Calculated properties

Formula & Symmetry & System & Functional & Remark & Result \\
\hline
densified a-SiO2 & - & reaction Si-O + NH3 → Si-NH2 + H-O of one molecule with one Si-O bond, one typical bond, r = 1.62 Å, θ(Si–O–Si) = 137°, nearest neighbors of attacked Si: 4 O, of leaving O: 2 Si & rev-vdW-DF2 on r2SCAN+rVV10 geometries & barely checked against measurements; the glass is a bond-switching model; probably about 0.2 eV too low, to judge by coupled cluster on molecules; the attacked bond doesn't fully break & transition-state energy relative to the gas-phase molecule and pristine glass 2.31 eV \\
gaseous FeEt(CO)2 & - & name: dicarbonyl(ethyl)iron & ωB97M-V//ωB97X-D3(BJ) & not checked against measurements & adiabatic ionization energy 6.81 eV \\
monoclinic hafnium dioxide & - & Nb_Hf-C_O complex, charge -2, spin 1/2, on the O site with 4 Hf at a mean 2.20 Å, about C1 symmetry, nucleus: Hf with 6 O at 2.06 to 2.27 Å and 1 C at 2.20 Å, 3.43 Å from the atom with the most spin & r2SCAN on HSE06 geometries & hardly checked against measurements for such a metal; the isotropic part lacks core polarization & A_iso(¹⁷⁷Hf) 10.0 MHz; axial part (A∥ − A_iso)/2 of the ¹⁷⁷Hf hyperfine tensor -0.54 MHz \\
β-gallia & - & S_O-Be_Ga complex, net charge +1, Ga and O sites with Ga–O bond lengths of 1.84–1.87 Å (×4) and 1.84–1.94 Å (×3) respectively & r2SCAN & such values missed their lab check & initial-state O 1s core-level binding energy shift relative to pristine bulk for an atom 3.9 Å from the defect center (3rd highest value among 3 inequivalent site types at that distance) 0.17 eV; oxygen 1s initial-state chemical shift in binding energy, referenced to the perfect lattice, for the atom with the 2nd highest value among 3 distinct kinds lying 3.9 Å from the centre of the defect 0.41 eV; initial-state ΔEB(O 1s), defective minus perfect crystal, for a single atom 3.9 Å from the defect centre (highest signed value of 3 site types there) 0.56 eV; defect-induced change in the 1s binding energy of one oxygen atom 4.0 Å from the center of the defect (initial-state model, relative to the perfect crystal) 0.20 eV; defect-induced change in the 1s binding energy of one oxygen atom 4.1 Å from the center of the defect (initial-state model, relative to the perfect crystal) 0.74 eV; defect-induced change in the 1s binding energy of one oxygen atom 5.3 Å from the center of the defect (initial-state model, relative to the perfect crystal) 0.57 eV \\
3C-carborundum & - & Mo_i center, most stable configuration on the diffusion path & HSE06 & not checked against measurements & ΔV_rel (q = +1, EF = EV) 17.6 Å3; trace of the relaxation volume tensor for q = +1, EF at the CBM 17.2 Å3 \\
surface-hydroxylated α-Al2O3(0001) with bridge-bonded OH at an areal density of 15.3 nm⁻² & - & band of the Al-O stretch of OH bonded to two Al (one mode per cell) at the reacting site after the step O-SiMe3* + AlMe3 → O-AlMe2* + SiMe4 (earlier: SiMe3(NMe2) binds at O-H and loses NMe2 as HNMe2), cell area 1.4 nm² & rev-vdW-DF2 & the product may have lower forms & mean length of the bonds involved in the stretch 1.824 angstrom \\
diamond cubic Si & Fd-3m & Au on Si's site next to Se on Si's site, charge +2, spin 1/2, about Cs symmetry, nucleus: Si with 3 Si at 2.32 to 2.38 Å and 1 Au at 2.43 Å, 4.04 Å from the atom with the most spin, mean of 2 alike & HSE06 & the isotropic part lacks core polarization & eigenvalue of A(²⁹Si) closest to zero -7.17 MHz; ²⁹Si A-tensor principal component of second-largest magnitude -8.69 MHz; silicon-29 hyperfine interaction along the principal axis of strongest coupling -35.9 MHz \\
MgZn7Se8 & No. 216 & Rh_Zn center, ordered-alloy cell, site 4b, Se coordination number 4, mean interatomic distance to these Se atoms 2.47 Å & DD-RSH-CAM & - & PL FWHM (300 K, hole capture, initial charge -1) 0.30 eV \\
OsAl & No. 221 & Ir diffusing by the vacancy mechanism, substitutional on the Os site, paired with V_Os & RPBE on r2SCAN geometries & the same calculation in r2SCAN missed its lab check; an upper bound & Ea for diffusion at constant cv 2.75 eV \\
wurtzite aluminium nitride & - & S_N-C_N complex, charge 0, atom: C with 4 Al at 1.87 to 1.89 Å, part of the defect & r2SCAN & - & ground-state Bader charge of C -2.93 e \\
ligand redistribution SiHCl3(g) + GeH4(g) → SiH2Cl2(g) + GeH3Cl(g) & - & - & PW6B95-D3(BJ)//ωB97X-D3(BJ) & not checked against measurements & enthalpy change from reactants to products at 298 K 27.0 kJ/mol \\
COOH on Rh(211) with 5.6 preadsorbed CO per nm² & - & surface cell area 1.07 nm² & RPBE//rev-vdW-DF2 & the same calculation in rev-vdW-DF2 missed its lab check on clean surfaces & formation energy (gas-phase references: H2O, CH4, H2) 2.26 eV; change in adsorption energy relative to the clean surface (positive = weaker binding) 0.57 eV \\
AlF2I adsorbed on Al-terminated Ni2Al3(10-11) & - & - & r2SCAN+rVV10//rev-vdW-DF2 & the same calculation in rev-vdW-DF2 missed its lab check on binding energies & Gibbs adsorption energy within the harmonic approximation at 200 °C and 10 Pa -1.56 eV; Gibbs adsorption energy within the harmonic approximation at 300 °C and 10 Pa -1.30 eV; Gibbs adsorption energy within the harmonic approximation at 400 °C and 10 Pa -1.04 eV \\
wurtzite GaN & P63mc & As on N's site next to P on N's site, charge 0, C1 symmetry, local vibrational mode: the highest of 3, mainly a stretch of Ga-P, in a phonon gap & r2SCAN & - & mode kinetic energy fraction on the defect P 0.74; fractional contribution to the mode kinetic energy from a Ga neighbour 2.18 Å away from the P of the defect 0.14; fractional contribution to the mode kinetic energy from a Ga neighbour 2.21 Å away from the P of the defect 0.04; fractional contribution to the mode kinetic energy from a Ga neighbour 2.20 Å away from the P of the defect 0.03; inclination to the c axis of the motion of the phosphorus atom in the defect 57 degrees \\
CO* → C* + O* at the Si-terminated TaSi2(10-12) surface covered beforehand by 15.7 Si per square nanometre & - & surface cell area 1.53 nm² & RPBE//rev-vdW-DF2 & an adsorbed state may be short-lived; the layer has a lower arrangement that the search missed; the saddle has no imaginary mode on a rigid slab; the surface itself rearranges; the layer is metastable & reaction barrier measured from the adsorbed reactant 1.02 eV \\
the gas-phase ion-pair formation e⁻ + Hdmae → NMe2⁺ (rearranged) + CH2CH2OH⁻ + e⁻ & - & parent molecule: 2-dimethylaminoethanol & CCSD(T)//ωB97X-D3(BJ) & not checked against measurements & reaction threshold energy from thermochemistry at 0 K 8.53 eV \\
vacancy on the P site near the interface of Al2O3 and In-terminated InP (001) & - & d = 2.0 Å from interface 1 on the InP side, upper InP (001) face with cation termination contacting Al2O3, 4×In coordination & HSE06 & one site in one model; one charge is only metastable; includes a wider rearrangement of the stack; this method missed its lab check; includes rebonding & ε_vert(+2→+1) − E_VBM(InP) 1.03 eV; lattice relaxation energy following the vertical +2 → +1 transition 1.64 eV; ΔQ between the relaxed geometries of charge states +2 and +1 31.9 amu^½ Å \\
indium gallium zinc oxide & No. 10 & Zn_Ga-Li_Zn complex, Ga and Zn ordered in rows, charge -1, spin 1/2, about C1 symmetry, nucleus: Ga with 4 O at 1.83 to 1.88 Å, 2.65 Å from the atom with the most spin & r2SCAN on HSE06 geometries & - & ⁶⁹Ga nuclear quadrupole coupling eQV_zz/h 12.3 MHz; Voronoi atomic spin population ρ -0.004 electrons \\
Al on Ga's site with added H near the interface of amorphous Al2O3 on β-Ga2O3(-201) & - & depth 7.0 Å in β-Ga2O3 (from interface 1) & HISS & one site in one model; its depth differs with its charge; not checked against measurements & binding energy (positive if bound) relative to a free H atom (Fermi level at the VBM of β-Ga2O3) 5.97 eV; binding energy (positive if bound) relative to a free H atom (Fermi level at mid-gap of β-Ga2O3) 3.29 eV; binding energy (positive if bound) relative to a free H atom (Fermi level at the CBM of β-Ga2O3) 0.62 eV \\
tetragonal ZrO2:Y,V (P42/nmc, 6.25% Y and 6.25% V relative to all cations) & - & fully relaxed, single Zr28Y2V2O64 SQS & r2SCAN+rVV10 & not checked against measurements & Hill bulk modulus, BH 177 GPa; GH 53 GPa \\
SiO2 on (1-100) 4H-SiC & - & Si atom (bonded to 3 C at 1.87 to 1.93 Å and 1 Si at 2.51 Å; 1.9 Å from the defect's centre; 5.4 Å into the 4H-SiC from the interface) at a C vacancy (charge -2; 5.6 Å into the 4H-SiC from the interface) in a stack & PBEsol ΔSCF on HSE06 geometries & atoms' shifts narrowly missed their lab check; one small model of the interface; the frozen core made Si's shifts 12% too large in test molecules & ΔBE (Si 2p, same atom, with defect minus without) -1.71 eV; Si 2p core-level shift in the initial-state approximation, with respect to the same atom in the absence of the defect -1.38 eV; final-state contribution to the Si 2p core-level shift relative to the same atom without the defect -0.33 eV \\
Ge(100)-(2×1) passivated with one Br per dimer atom (two per dimer) & - & etch step (*Ge)2GeBr2 + Br(g) → (*Ge)GeBr3 + *Ge• (Br• breaking the Ge-Ge back bond; once the site has reacted with 1 Br2), 1.28 nm² surface cell & HSE06-D3(BJ)//r2SCAN+rVV10 with a ωB97M-V cluster correction & not checked against measurements; includes the strain of a crowded layer; one ligand starts as a bridge to another atom; without the halogen atom's spin-orbit coupling & ΔE_ads before reaction (negative if bound) -0.38 eV \\
amorphous indium-gallium oxide (3:1 In:Ga) & - & O atom (bonded to 3 In; 2.75 Å from the defect) at an O vacancy holding two H (charge +2; as one H on metal and a hydroxyl; the missing O was bonded to 4 In; nearest metals In at 2.2 Å, In at 2.2 Å, In at 2.2 Å, In at 2.7 Å and In at 3.8 Å) & r2SCAN & not checked against measurements; a learned potential made the glass; without the cell's charged background, about 0.2 eV higher per unit of positive charge; with the core hole its sign may differ & initial-state O 1s binding energy relative to the average for oxygen in the defect-free film -0.37 eV; initial-state ΔBE(O 1s) vs. the same atom without the defect 0.17 eV \\
rhodium aluminide & No. 221 & Sb_Al center, rich limits from the elemental reference phases or the onset of spontaneous vacancy formation, neglecting secondary compound phases & r2SCAN & not checked against measurements & Sb impurity formation energy in the Rh-rich limit, referenced to bulk Sb 1.30 eV; Sb impurity formation energy in the Al-rich limit, referenced to bulk Sb 3.08 eV \\
wurtzite AlN alloyed with Li and Ta at 12.5% and 12.5% of the cation sites, respectively & - & stress-free, single Al36Li6Ta6N48 special quasirandom structure, collective polarization reversal through the hexagonal-BN-like intermediate & r2SCAN+rVV10 & - & transition-state volume per cation 20.54 Å3; ratio of lattice constants c/a at the transition state 1.269; theoretical bandgap energy (at the transition state) 0.60 eV \\
uncoated TiC(100) substrate & - & ordered monolayer of the thiol C6H6S (R-SH → RS* + ½ H2, R = phenyl), 4.29 molecules per square nanometre, with 2 in the computational cell & rev-vdW-DF2 & this kind of calculation missed its lab check; such changes were mostly too negative & work-function modification Δϕ due to the coating -0.78 eV \\
O dangling bond (backed by two Al) near the interface of amorphous Al2O3 on monolayer WSe2 & - & 1.3 Å into the amorphous Al2O3 from interface 1, total charge 0, reaction: O-H → bare O + H on a nearby anion & r2SCAN+rVV10 & one path at one site in one model; may include a change elsewhere in the stack; only H's modes are counted; not checked against measurements & ΔZPE of the forward barrier for H -0.145 eV; ZPE correction to Ea,fwd with D in place of H -0.103 eV; zero-point shift of the backward barrier, protium -0.146 eV; change in reverse barrier height due to zero-point energy, D case -0.103 eV; change in reaction energy due to zero-point energy, for hydrogen 0.001 eV; reaction ZPE change, products minus reactants, with D 0.001 eV \\
Mo vacancy near the interface of amorphous HfO2 on monolayer MoS2 & - & 3.0 Å from interface 1 on the monolayer MoS2 side, 6-fold S-coordinated site & TASK & one site in one model; a metastable level in HSE06; includes a wider rearrangement of the stack; the carrier is trapped on other atoms nearby; not converged with the cell's size; the same calculation in HSE06 missed its lab check & thermodynamic charge transition level ε(0/-1) relative to the valence band maximum of monolayer MoS2 1.26 eV \\
c-[C(CO)CHCHCHCH]* + O* → c-[C(CO)CCHCHCH]* + OH* on Pt(111) & - & - & rev-vdW-DF2 & - & TS C···H distance (bond cleavage) 1.47 angstrom; forming H-O bond distance at the TS 1.18 angstrom; transition-state imaginary-mode wavenumber with immobile slab atoms, sign dropped 1192 cm⁻¹; net Bader charge on the adsorbate in the activated complex -0.56 e; ZPVE correction to the forward barrier height -0.14 eV \\
gaseous InCl2(iPr-amd) & - & name: dichloro(N,N'-diisopropylacetamidinato)indium & r2SCAN-D4//ωB97X-D3(BJ) & not checked against measurements & vertical ionization energy 7.99 eV; adiabatic ionization energy 7.64 eV; adiabatic electron affinity (AEA) 1.18 eV; anion VDE 2.37 eV \\
bare Al(111) & - & ordered monolayer of the phosphonic acid C7H9O3P (R-PO(OH)2 → RPO3H* + ½ H2, R = benzyl), 3.63 molecules per nm², 1 per cell & rev-vdW-DF2 & not checked against measurements; a thicker slab binds a little more weakly & grafting energy per molecule from the vapour onto the ungrafted surface (favourable when negative) -2.83 eV; reaction energy per unit area relative to the uncoated surface and gas-phase molecules (negative = favorable) -10.3 eV/nm² \\
reaction SiH3CH3* → SiH2CH3* + H* on Si-terminated PtSi(011) (axes b < a < c) precovered with 3.8 CH3 per nm² & - & surface cell area 1.58 nm² & optB88-vdW//rev-vdW-DF2 & the same calculation in rev-vdW-DF2 missed its lab check on clean surfaces' barriers; it binds differently on the clean surface & transition-state destabilization relative to the clean surface, both energies referenced to the gas (positive = less stable) 0.14 eV \\